DFT results

- amorphous SiO2 with 4.1 OH per nm², reaction O-H* + MoO2Cl2 → O-MoO2Cl* + HCl at a full inhibitor layer of trimethoxy(phenyl)silane (bound by SiPh(OMe)3 + H* → SiC8H11O2* + CH4O; 2.1 per nm²), 1.45 nm² cell: optB88-vdW//r²SCAN+rVV10 (remark: not checked against measurements; one patch of a glass that a learned potential made; the slab has a lower form) energy of the transition state with respect to the separated reactants -0.20 eV, reaction barrier from the adsorbed state 0.46 eV, energy change of reaction from isolated reactants to adsorbed products -0.49 eV, ΔE_r for non-interacting reactants going to non-interacting products -0.20 eV
- Ru (0001), bare, reaction HfCl4 → HfCl3* + Cl* at a full inhibitor layer of butylamine (bound by BuNH2 → C4H10N* + ½ H2; 2.5 per nm²), 1.57 nm² surface unit cell: optB88-vdW//r²SCAN+rVV10 (remark: not checked against measurements; the inhibitors move aside, over an unknown barrier) energy of the transition state with respect to the separated reactants -1.52 eV, transition-state energy difference between the inhibited and uninhibited surfaces (inhibited − uninhibited, each at its best site) 0.72 eV, energy change of reaction from isolated reactants to adsorbed products -1.78 eV
- amorphous HfO2 film surface with an areal OH density of 6.7/nm², reaction O-H* + MoF6 → O-MoF5* + HF (with that O pulled off the surface), 1.19 nm² surface unit cell: rev-vdW-DF2//r²SCAN+rVV10 (remark: r2SCAN+rVV10 missed its lab check on barriers; a higher saddle may lie on the way; a lower path may exist; one patch of a glass that a learned potential made; other bonds change too) energy of the transition state with respect to the separated reactants -1.18 eV
- clean C54-TiSi2(001) surface, reaction RuCpEt(CO)2 → C9H9O2Ru* + H* (by C-H scission; RuCpEt(CO)2 = dicarbonyl(cyclopentadienyl)(ethyl)ruthenium), 1.57 nm² surface unit cell: RPBE//r²SCAN+rVV10 (remark: r2SCAN+rVV10 missed its lab check on barriers; the slab has a lower form) energy of the transition state with respect to the separated reactants 0.60 eV